First-principles data

SiH2 adsorbed on α-cristobalite SiO2(101) with 2.4 –OSi(CH3)3 and 2.4 –OH per nm² (coverage 0.61 per nm², intact) was studied in RPBE-D3//r²SCAN+rVV10 (remark: not checked against measurements; distant slab atoms move, so it may depend on the cell's size; one of several forms of this termination; at best metastable, as a reacted form is lower in r2SCAN+rVV10), where its adsorption energy (negative if bound) equals -0.83 eV.